1. Mg at the Σ5 (210)[001] symmetric tilt grain boundary in bcc W, substituting for W, 1.11 solute atoms per nm²: r²SCAN shortest Mg-W distance 2.89 Å, Bader charge of the Mg solute 1.60 e, expansion normal to the boundary, relative to the clean one 0.02 Å